First-principles data

Q: What does r2SCAN+rVV10 give for the SnS2 bilayer?
A: The interlayer normal stiffness is 44.3 GPa/nm, the ks is 15.6 GPa/nm and the vertical gap between the layers' outermost atomic centres is 3.05 Å.

Q: What does r2SCAN+rVV10 give for bilayer ZrTe5?
A: The interlayer normal stiffness is 42.1 GPa/nm, the ks is 5.17 GPa/nm and the vertical gap between the layers' outermost atomic centres is 2.05 Å.